Calculated properties

r²SCAN predicts that Zn₂MgWO₆ in P2₁/c, monoclinic has a mean distance from the Zn site to its 8 nearest neighbours of 2.363 Å.